Computed values

We ran r²SCAN on sulfur at an interstitial site (S_i) in cubic Ta (Im-3m) (lowest-energy site, S coordinated by 6 Ta) and found that its vibrational energy ħω of S in the fixed host (lowest of three modes) is 46 meV, its vibrational energy ħω of S in the fixed host (middle of three modes) is 46 meV and its vibrational energy ħω of S in the fixed host (highest of three modes) is 69 meV.
We ran r²SCAN on S at a vacancy trap on the Ti sublattice of tetragonal AlTiN2 (I41/amd) (S-N coordination number 2, one Al leaves its site to form the antisite Al_Ti) and found that its vibrational energy ħω of S in the fixed host (lowest of three modes) is 47 meV, its vibrational energy ħω of S in the fixed host (middle of three modes) is 52 meV and its vibrational energy ħω of S in the fixed host (highest of three modes) is 61 meV.